Simulation summary

With LAK on r²SCAN geometries, we obtain for a Ga atom (bonded to 4 O; 2.20 Å from the defect) at an O vacancy (charge +2; the missing O was bonded to 2 Ga and 1 Zn; nearest metals Ga at 2.0 Å, Ga at 2.1 Å, Zn at 2.1 Å, Ga at 2.2 Å and Ga at 3.2 Å) in Ga-Zn-O in the amorphous phase (Ga:Zn at. ratio 1:1) (remark: such values missed their lab check; a learned potential made the glass; includes a lasting rearrangement of the glass) a C_Q (e²qQ/h) of ⁷¹Ga of -21.0 MHz. With HSE06 on r²SCAN geometries, we obtain for a Ga atom (with a share of the trapped electrons; neighbours O at 1.91, 1.92, 1.99 and 2.01 Å; nearest metal Ga at 2.80 Å; 1.83 Å from the defect) at an O vacancy holding one H (charge -1; as H on metal; the missing O was bonded to 4 Ga; nearest metals Ga at 1.4 Å, Ga at 1.8 Å, Ga at 2.3 Å, Ga at 2.5 Å and Ga at 3.3 Å) in amorphous In-Ga oxide (In:Ga = 1:5) (remark: such values missed their lab check; a learned potential made the glass; it may ionize in a larger cell; metals trap two of the electrons, and in HSE06 such forms are almost never as stable as charge +1) a C_Q (e²qQ/h) of ⁷¹Ga of 18.4 MHz and an EFG asymmetry parameter η of 0.48. Calculations on a Ga atom (bonded to 4 O; 2.79 Å from the defect) at an O vacancy holding two H (charge +2; as one H on metal and a hydroxyl; the missing O was bonded to 3 Ga; nearest metals Ga at 1.9 Å, Ga at 2.0 Å, Ga at 2.1 Å, Zn at 3.0 Å and Ga at 3.1 Å) in Ga-Zn-O in the amorphous phase (Ga:Zn at. ratio 5:1) with r2SCAN (remark: such values missed their lab check; a learned potential made the glass) yield a C_Q (e²qQ/h) of ⁷¹Ga of 14.2 MHz and an EFG asymmetry parameter η of 0.68. Calculations on a Ga atom (bonded to 4 O at 1.81 to 1.88 Å) (the higher in coupling of 2 such) in Ga-Zn-O in the amorphous phase (Ga:Zn at. ratio 2:1) (quenched, defect-free, sample ID 5) with HSE06 on r²SCAN geometries (remark: such values missed their lab check; a learned potential made the glass; the sign means little, as η is near 1) yield a C_Q (e²qQ/h) of ⁷¹Ga of 14.9 MHz.